Crystal  Symmetry  Case  Theory  Remark  Result
amorphous Al2O3 with 7.2 OH per nm²  -  full inhibitor layer of trimethylamine (bound by NMe3 → NMe3*), 1.11 nm² cell, 0.9 molecules per nm²  transition-state theory on optB88-vdW//r2SCAN+rVV10  r2SCAN+rVV10 missed its lab check on layers' densities and losses; another form might fill its gaps; one patch of a glass that a learned potential made; the slab has a lower form; this layer may not form  log10 of the molecular desorption rate constant in s⁻¹ at 150 °C 1.8; log10 of the molecular desorption rate constant in s⁻¹ at 250 °C 4.8; log10 of the molecular desorption rate constant in s⁻¹ at 350 °C 6.8; log10 of the molecular desorption rate constant in s⁻¹ at 450 °C 8.2
free-standing (100) slab of tetragonal (P42/nmc) ZrO$_2$ with 8 cation layers  -  indices w.r.t. 3.6×3.6×5.2 Å cell, 1×2 in-plane repeat, clean  r2SCAN+rVV10  not checked against measurements; it may have no barrier to the lower form; only metastable  interlayer separation Δz between cation planes 7 and 8 (plane 1 on the higher-vacuum-level side) 1.372 angstrom
wurtzite GaN  P63mc  Sc on Ga's site next to a vacancy of N, net spin 0 μB at charge +3 and 1 μB at charge +2, in a metastable form at charge +2  DD-r2SCAN  the pair isn't bound at some charges; one vibration describes it poorly; such values missed their lab check  Huang–Rhys factor in charge state +3, starting from the geometry of charge state +2 33; effective phonon frequency ħΩ for charge state +3 in the +3/+2 configuration coordinate diagram 27 meV; Huang–Rhys factor in charge state +2, starting from the geometry of charge state +3 44; effective phonon frequency ħΩ for charge state +2 in the +3/+2 configuration coordinate diagram 22 meV; spectral width of the emission at T = 0 K (e⁻ capture, initial q = +3) 0.34 eV
gaseous AlMe2(OtBu)  -  name: (tert-butoxo)dimethylaluminium  ωB97M-V//ωB97X-D3(BJ)  not checked against measurements; the ion is at best metastable  adiabatic EA -0.22 eV; anion vertical detachment energy 0.59 eV
O-site N dopant in amorphous InGaZnO (In/Ga/Zn = 3/2/1)  -  on the oxygen site formerly bound to gallium at 1.88 Å, zinc at 1.98 Å and indium at 2.36 and 2.58 Å  r2SCAN  a learned potential made the glass; not checked against measurements, and a related check on crystals missed; the RPA puts such levels lower in energy; one site in one model  E$_c$ − ε(+/-) 0.80 eV
polar orthorhombic (Pca21) ZrO$_2$ with Al on 6.25% of the cation sites and compensating vacancies on 1.56% of the O sites  -  uniform cation-plane-crossing switching path through Pbcm (oxygen crosses), (001) film, ε$_{biax}$ = 0%, one quasirandom Zr$_{30}$Al$_2$O$_{63}$ cell  PBEsol  not checked against measurements  ΔE$_{sw}$ (switching barrier) 131.5 meV per formula unit; end-point energy difference of the switching path (final minus initial) at fixed dopant arrangement 13.7 meV per formula unit; spontaneous polarisation along c, taken as half the switched charge 72.1 μC/cm²
amorphous form of In$_2$O$_3$  -  In atom (bonded to 5 O at 1.99 to 2.34 Å), pristine structure from quench run 3  r2SCAN  such values missed their lab check, which had only other elements; a learned potential made the glass  ¹¹⁵In NMR quadrupolar coupling parameter C_Q -327 MHz; asymmetry parameter η of the electric field gradient tensor 0.68
amorphous form of InGaZnO$_4$  -  H atom (of a hydroxyl; nearest O at 0.993 and 1.71 Å; its O has Zn at 1.97 Å (which has 4 O), Zn at 2.10 Å (5 O), In at 2.18 Å (6 O)) at interstitial H (charge -1; as a hydroxyl; nearest metals Zn at 2.4 Å, Zn at 2.5 Å, Zn at 2.6 Å, In at 2.6 Å and Ga at 2.8 Å)  LAK on r2SCAN geometries  such values missed their lab check, which had only other elements; a learned potential made the glass; it may ionize in a larger cell; metals trap two of the electrons, and in HSE06 such forms are almost never as stable as charge +1  ²H quadrupole coupling constant C_Q 0.205 MHz; asymmetry parameter η of the electric field gradient tensor 0.02